{"compound": "Al5Ni4Ti", "space_group": "P4/mmm, No. 123", "system": "(001)-plane biaxial strain: -2%", "method": "LDA", "theoretical E_gap [eV]": 0.00}
{"compound": "CuAl2AsSe2", "space_group": "I-4m2", "method": "PET-MAD-S 1.6 (machine-learned potential)", "volume per atom [Å3/atom]": 22.1}
{"compound": "TaZr3Si2", "space_group": "P-3m1, No. 164", "method": "PET-OMat-S (machine-learned potential)", "lowest Γ-point phonon frequency excluding acoustic modes (imaginary reported as negative) [1/cm]": 113.1}
{"compound": "Pd2Sc7Te2", "space_group": "Imm2, No. 44", "method": "PET-OMat-S (machine-learned potential)", "E_f [eV/atom]": -0.78}
{"compound": "PtFe2B2", "space_group": "P4/mbm, No. 127", "method": "PBEsol", "lowest Γ-point phonon frequency excluding acoustic modes (imaginary reported as negative) [1/cm]": 21.99}
{"compound": "β-CrPO4", "space_group": "Cmcm", "system": "spins alternating (110) planes", "method": "optB88-vdW", "theoretical E_gap [eV]": 1.26}
{"compound": "Zn2Hg2MgS5", "space_group": "C2221, No. 20", "method": "PBEsol", "CBM effective mass [mₑ]": 0.12}
{"compound": "Zn6AgNiRh4", "space_group": "I4/mmm, No. 139", "method": "PBEsol", "theoretical E_gap [eV]": 0.00}
{"compound": "Sn2MnO2Cl2", "space_group": "C2/m, No. 12", "system": "parallel (FM) spin order", "method": "B3LYP", "magnetization M [μB per atom]": 0.71}
{"compound": "beta-CuCNS", "space_group": "R3m", "system": "+1.6% uniaxial strain along [11-20], other dimensions held", "method": "HSE06", "CBM effective mass [mₑ]": 0.51}
{"compound": "Ga2Te3", "space_group": "I41md, No. 109", "method": "r2SCAN", "harmonic average of the effective mass of holes over crystal directions [mₑ]": 0.347, "experiment": "Ga2Te3 (α, cubic, F-43m): hole mass = 0.23 m_e"}
{"compound": "Ni3AgSn2Sb", "space_group": "Cm", "system": "-3% biaxial strain in the (100) plane", "method": "HISS", "density of electronic states g(E) within roughly 0.2 eV on either side of the Fermi level [states/eV per atom]": 0.283, "energy relative to the unstrained structure [meV atom⁻¹]": 14.72, "mean in-plane normal stress in the tension-positive convention [GPa]": -4.289}
{"compound": "Mo2NbS3Te2Se", "space_group": "Cm, No. 8", "method": "r2SCAN+rVV10+SOC", "density of electronic states g(E) within roughly 0.2 eV on either side of the Fermi level [states/eV per atom]": 0.308}
{"compound": "In3Mn2", "space_group": "P4/m, No. 83", "system": "constrained to the Ti2In3 lattice", "method": "PBEsol+DMFT", "maximum dynamically screened moment of a d shell in the paramagnetic state [Bohr magnetons]": 3.592, "largest unscreened (instantaneous) d-shell local moment [Bohr magnetons]": 3.717}
{"compound": "Nb4Pt5Pd", "space_group": "P4/mmm", "method": "LDA", "remark": "doubtful: it includes the strain energy of another functional's geometry", "E_f [eV/atom]": -0.57}
{"compound": "Al5B2P2As5", "space_group": "R3m, No. 160", "system": "(0001)-plane biaxial strain: +2%", "method": "HSE06", "theoretical E_gap [eV]": 1.01}
{"compound": "Al3Co3Ta2", "space_group": "P4mm, No. 99", "method": "GAM", "E_f [eV/atom]": -0.14}
{"compound": "Mg2La3LuO8", "space_group": "Amm2", "method": "LAK", "CBM effective mass [mₑ]": 0.56}
{"compound": "Tl2MnSnTe4", "space_group": "I-42m", "system": "+2% biaxial strain in the (001) plane", "method": "MACE-MPA-0 (machine-learned potential)", "energy relative to the unstrained structure [meV atom⁻¹]": 2.988, "mean in-plane normal stress in the tension-positive convention [GPa]": 0.683}
{"compound": "InAgIrMg", "space_group": "P42/mmc, No. 131", "method": "r2SCAN", "density of electronic states g(E) within roughly 0.4 eV on either side of the Fermi level [states/eV per atom]": 0.362}
{"compound": "Na2Cs3Cl3IBr", "space_group": "I-4m2, No. 119", "system": "constrained to the Cs3Ag2Cl3IBr lattice", "method": "B1WC", "theoretical E_gap [eV]": 4.42}
{"compound": "FeRh2Al", "space_group": "P4/mmm", "system": "on the lattice of FeRh2In", "method": "PBEsol", "average nearest-neighbour interatomic distance [Å]": 2.666, "mean bond length between the Al site and its 14 nearest neighbours [Å]": 2.842}
{"compound": "Cu2Ba2AsSbF2", "space_group": "P4mm, No. 99", "method": "PBEsol", "volume per atom [Å3/atom]": 20.9}
{"compound": "Sn2NbS3Se3", "space_group": "R3, No. 146", "system": "at a pressure of 4 GPa", "method": "optB88-vdW", "remark": "doubtful: the average over energy may be far from the value at the Fermi level itself, and can even change the other way", "density of electronic states g(E) within roughly 0.2 eV on either side of the Fermi level [states/eV per atom]": 0.239}